Simulation summary

transition-state theory on PBEsol with r2SCAN+rVV10's prefactor gives a single Mo adatom on a pseudomorphic Ag overlayer two atomic layers thick on Mo(110) (remark: not checked against measurements; the added element's arrangement is assumed) a single-path hopping rate in the most favorable direction at 25 °C of 6.8e+06 s⁻¹, a single-path hopping rate in the most favorable direction at 100 °C of 8.7e+07 s⁻¹, a single-path hopping rate in the most favorable direction at 250 °C of 1.6e+09 s⁻¹ and a single-path hopping rate in the most favorable direction at 400 °C of 8e+09 s⁻¹.

transition-state theory on r2SCAN+rVV10 predicts that a single Ru adatom on Ru(0001) with Pd in a quarter of its top layer (remark: not checked against measurements; the added element's arrangement is assumed) has a single-path hopping rate in the most favorable direction at 25 °C of 4.9e-09 s⁻¹, a single-path hopping rate in the most favorable direction at 100 °C of 8.5e-05 s⁻¹, a single-path hopping rate in the most favorable direction at 250 °C of 5.7 s⁻¹ and a single-path hopping rate in the most favorable direction at 400 °C of 2700 s⁻¹.

transition-state theory on r2SCAN+rVV10 with PBEsol's prefactor predicts that a single Ru adatom on W(110) with 0.25 ML Co substituted into the top layer (remark: not checked against measurements; the program warned about an electronic state; the added element's arrangement is assumed) has a single-path hopping rate in the most favorable direction at 25 °C of 0.00029 s⁻¹, a single-path hopping rate in the most favorable direction at 100 °C of 0.46 s⁻¹, a single-path hopping rate in the most favorable direction at 250 °C of 2000 s⁻¹ and a single-path hopping rate in the most favorable direction at 400 °C of 210000 s⁻¹.

transition-state theory on PBEsol with r2SCAN+rVV10's prefactor gives a single Mo adatom on Cu(111) with 0.25 ML Zn substituted into the top layer (remark: not checked against measurements; the added element's arrangement is assumed) a single-path hopping rate in the most favorable direction at 25 °C of 1.5e+08 s⁻¹, a single-path hopping rate in the most favorable direction at 100 °C of 9.5e+08 s⁻¹, a single-path hopping rate in the most favorable direction at 250 °C of 7.6e+09 s⁻¹ and a single-path hopping rate in the most favorable direction at 400 °C of 2.4e+10 s⁻¹.

transition-state theory on r2SCAN+rVV10 gives a single N atom adsorbed on Ta(110) (remark: this method missed its lab check on barriers) a single-path hopping rate in the most favorable direction at 25 °C of 4e-14 s⁻¹, a single-path hopping rate in the most favorable direction at 100 °C of 7.5e-09 s⁻¹, a single-path hopping rate in the most favorable direction at 250 °C of 0.0078 s⁻¹ and a single-path hopping rate in the most favorable direction at 400 °C of 17 s⁻¹.